transition-state theory on rev-vdW-DF2//r²SCAN+rVV10 run on pristine W(110), reaction Hf(MeCp)2Me2 → Hf(MeCp)Me2* + MeCp* (Hf(MeCp)2Me2 = dimethylbis(methylcyclopentadienyl)hafnium) at a full inhibitor layer of acetic acid (bound by AcOH → C2H3O2* + ½ H2; 7.4 per nm²), less one molecule per cell,, cell footprint 1.48 nm², gas pressure set to 10 Pa (remark: not checked against measurements; a surface atom is drawn up, over an unknown barrier; from a constrained structure, not a true saddle; its electronic state is in doubt; the final products' energy is unknown; the inhibitors move aside, over an unknown barrier; with estimated vibrations) finished: log10(net TOF / s⁻¹) at 150 °C, without competing reactions = -76.4, log10(net TOF / s⁻¹) at 250 °C, without competing reactions = -62.5, log10(net TOF / s⁻¹) at 350 °C, without competing reactions = -52.9
transition-state theory on r²SCAN+rVV10 run on model native oxide of W: a-WO3, 4.1 OH nm⁻², reaction O-H* + HfCl4 → O-HfCl3* + HCl at a full inhibitor layer of 3-hexyne (bound by hexyne + H* → C6H11*; 2.7 per nm²), cell footprint 1.46 nm², gas pressure set to 10 Pa (remark: not checked against measurements; from a constrained structure, not a true saddle; one patch of a glass that a learned potential made; the products lie above the transition state; the separated products may be too high; with estimated vibrations) finished: log10(net TOF / s⁻¹) at 150 °C, without competing reactions = -6.7, log10(net TOF / s⁻¹) at 250 °C, without competing reactions = -5.4, log10(net TOF / s⁻¹) at 350 °C, without competing reactions = -4.6
transition-state theory on optB88-vdW//r²SCAN+rVV10 run on pristine Cu(111), reaction SiH3(NSi2H6) → SiH3* + NSi2H6* at a full inhibitor layer of butanethiol (bound by BuSH → C4H9S* + ½ H2; 6.1 per nm²), cell footprint 1.48 nm², gas pressure set to 10 Pa (remark: not checked against measurements; an inhibitor lifts off the surface, over an unknown barrier; from a constrained structure, not a true saddle; includes a rearrangement of the surface; the final products' energy is unknown; the inhibitors move aside, over an unknown barrier; with estimated vibrations) finished: log10(net TOF / s⁻¹) at 150 °C, without competing reactions = -40.6, log10(net TOF / s⁻¹) at 250 °C, without competing reactions = -33.2, log10(net TOF / s⁻¹) at 350 °C, without competing reactions = -28.2
transition-state theory on ωB97M-V//r²SCAN+rVV10 run on (101) surface of α-cristobalite SiO2 with 4.9 single Si-OH groups per nm², reaction O-H* + Ru(PhEt)(Et-chd) → O-Ru(PhEt)(Et-chd·H)* (Ru(PhEt)(Et-chd) = (1-ethyl-1,4-cyclohexadiene)(ethylbenzene)ruthenium), cell footprint 1.63 nm², gas pressure set to 10 Pa (remark: r2SCAN+rVV10 missed its lab check on sticking probabilities; a lower path may exist; the product can fall back, so it assumes a further step that takes 1 s) finished: log10(net TOF / s⁻¹) at 150 °C, without competing reactions = -10.0, log10(net TOF / s⁻¹) at 250 °C, without competing reactions = -11.1, log10(net TOF / s⁻¹) at 350 °C, without competing reactions = -11.8, log10(net TOF / s⁻¹) at 450 °C, without competing reactions = -12.3
transition-state theory on optB88-vdW//r²SCAN+rVV10 run on hydroxylated monoclinic HfO2(-111), with 2.3 terminal OH and 2.3 bridging OH per nm², reaction MoO2Cl2 → MoO2Cl* + Cl* at a full inhibitor layer of butanethiol (bound by BuSH + OH* → C4H9S* + H2O; 3.8 per nm²), less one molecule per cell,, 1.31 nm² cell, gas at 10 Pa (remark: not checked against measurements; in the adsorbed product the ligand only bridges to the surface; the product can fall back, so it assumes a further step that takes 1 s; with estimated vibrations) finished: log10(net TOF / s⁻¹) at 250 °C, without competing reactions = -1.4, log10(net TOF / s⁻¹) at 400 °C, without competing reactions = -1.5, log10(net TOF / s⁻¹) at 550 °C, without competing reactions = -3.5
transition-state theory on r²SCAN+rVV10 run on pristine Ru(0001), reaction [C4H9S]* + HfCp2Me2 → Me* + [C4H9S]Hf(C5H5)2Me (HfCp2Me2 = bis(cyclopentadienyl)dimethylhafnium) at a full inhibitor layer of butanethiol (bound by BuSH → C4H9S* + ½ H2; 5.7 per nm²), cell footprint 1.57 nm², gas pressure set to 10 Pa (remark: not checked against measurements; an inhibitor lifts off the surface, over an unknown barrier; from a constrained structure, not a true saddle; the final products' energy is unknown; with estimated vibrations) finished: log10(net TOF / s⁻¹) at 150 °C, without competing reactions = -74.2, log10(net TOF / s⁻¹) at 250 °C, without competing reactions = -60.6, log10(net TOF / s⁻¹) at 350 °C, without competing reactions = -51.4
transition-state theory on HSE06-D3(BJ)//r²SCAN+rVV10 run on hydroxylated monoclinic ZrO2(-111), with 4.5 bridging OH per nm², carrying the product of O-H* + MoCp2H2 → O-MoH2(C5H5)* + CpH, reaction MoH2(C5H5)* + H2 → MoH3* + CpH, cell footprint 1.33 nm², gas pressure set to 10 Pa (remark: not checked against measurements; its electronic state is in doubt; the saddle covers only part of the step) finished: log10(net TOF / s⁻¹) at 150 °C, without competing reactions = -12.8, log10(net TOF / s⁻¹) at 250 °C, without competing reactions = -9.0, log10(net TOF / s⁻¹) at 350 °C, without competing reactions = -6.4, log10(net TOF / s⁻¹) at 450 °C, without competing reactions = -4.5
transition-state theory on r²SCAN+rVV10 run on clean TiN(100), reaction [C6H6O3P]* + Ru(tmm)(CO)3 → [C6H6O3P]Ru(tmm)(CO)2* + CO (Ru(tmm)(CO)3 = tricarbonyl(trimethylenemethane)ruthenium) at a full inhibitor layer of phenylphosphonic acid (bound by PhPO3H2 → PC6H6O3* + ½ H2; 4.5 per nm²), less one molecule per cell,, cell footprint 1.78 nm², gas pressure set to 10 Pa (remark: not checked against measurements; a higher saddle may lie on the way; with estimated vibrations) finished: log10(net TOF / s⁻¹) at 150 °C, without competing reactions = -30.1, log10(net TOF / s⁻¹) at 250 °C, without competing reactions = -24.8, log10(net TOF / s⁻¹) at 350 °C, without competing reactions = -21.2